Computed values

crystal	symmetry	method	result
aluminum niobate (AlNbO4)	P2/c	r2SCAN	stiffness coefficient c44 85.8 GPa; stiffness coefficient c55 125 GPa; stiffness coefficient c66 69.2 GPa; stiffness coefficient c15 -11.6 GPa; stiffness coefficient c25 -57.6 GPa; stiffness coefficient c35 -39.4 GPa
copper tungstate (CuWO4)	P-1	r2SCAN	stiffness coefficient c44 47.4 GPa; stiffness coefficient c55 34.0 GPa; stiffness coefficient c66 40.3 GPa; stiffness coefficient c14 -5.3 GPa; stiffness coefficient c15 10.6 GPa; stiffness coefficient c16 9.2 GPa